1. near-interface V_O–H complex for SiO2 on Si0.5Ge0.5(001) pseudomorphically strained to Si, 0.3 angstroms inside the Si0.5Ge0.5 from interface 1: DFT (r2SCAN) (remark: one site in one model; shallow levels aren't counted) lowest-energy charge state with the Fermi level at the Si0.5Ge0.5 valence band edge 1 e, stable charge state at the CBM of Si0.5Ge0.5 -1 e